Q: What does r2SCAN+rVV10 give for Y8AuAs3Te4 (space group R-3m, No. 166)?
A: The mean atomic volume is 26.9 Å3/atom.